Calculated properties

Mn4P3 (C2/m) by DFT (r2SCAN) => manganese 3d occupation number per atom 5.7, normalized first moment of the occupied Mn 3d projected density of states about EF -2.96 eV, phosphorus 3p occupation number per atom 4.0, normalized first moment of the occupied P 3p projected density of states about EF -4.54 eV
lead zinc bromide (PbZnBr4) (I4_1/amd) by hybrid DFT (HSE06) => theoretical smallest valence-to-conduction band separation at the same k-point 4.24 eV, theoretical energy gap including spin-orbit interaction 3.46 eV, theoretical lowest direct energy gap with spin–orbit effects 3.47 eV